Computed values

crystal & symmetry & theory & result \\
\hline
Na5LiO2Se & P4/mmm & r2SCAN meta-GGA & effective mass of conduction electrons within the a–b plane 0.42 m₀; electron effective mass along [001] 0.39 m₀ \\
YCu3Te3 & R-3 & r2SCAN meta-GGA & effective mass of conduction electrons within the a–b plane 0.64 m₀; electron effective mass along [001] 0.98 m₀ \\
CsK$_{2}$F$_{3}$ & P-3m1 & r2SCAN meta-GGA & effective mass of conduction electrons within the a–b plane 0.46 m₀; electron effective mass along [001] 0.65 m₀ \\
Sr3P3O10Cl & Pnma & r2SCAN meta-GGA & b-axis electron effective mass 0.45 m₀; electron effective mass along [001] 0.49 m₀; m$_{e}$*[100] 0.51 m₀ \\
Pb3In2Cl8 & C2/m & r²SCAN+rVV10 & m$_{e}$* (24° from [101]) 0.53 m₀; m$_{e}$* (12° from [10−1]) 0.55 m₀; b-axis electron effective mass 0.61 m₀ \\
Ba2InTiSe5 & Cmc21 & r²SCAN+rVV10 & m$_{e}$*[100] 4.8 m₀; electron effective mass along [001] 5.3 m₀; b-axis electron effective mass 8.0 m₀ \\
AlNbVO6 & P42nm & r²SCAN+U & effective mass of conduction electrons within the a–b plane 7.0 m₀; electron effective mass along [001] 19 m₀ \\
CsTlTe & C2/m & r²SCAN+rVV10 & b-axis electron effective mass 0.24 m₀; CB effective mass m$_{e}$* at 5° from the a* direction 0.53 m₀; electron effective mass m$_{e}$* at 5° from c 2.3 m₀ \\
K$_{2}$TlRhBr$_{6}$ & R-3 & r²SCAN+rVV10 & effective mass of conduction electrons within the a–b plane 0.51 m₀; electron effective mass along [001] 0.93 m₀ \\
Cs2TlTiBr6 & P-1 & r²SCAN+U+rVV10 & electron effective mass in a direction tilted 6 degrees from the a axis 2.0 m₀; m$_{e}$* (4° from [1−1−1]) 3.6 m₀; m$_{e}$* (6° from [01−1]) 14 m₀ \\
orthorhombic PuRa$_2$N$_3$ & #63 & r2SCAN meta-GGA & b-axis electron effective mass 0.43 m₀; electron effective mass along [001] 0.85 m₀; m$_{e}$*[100] 2.5 m₀ \\
SrPdRhO$_{6}$ & P312 & r2SCAN meta-GGA & effective mass of conduction electrons within the a–b plane 10 m₀ \\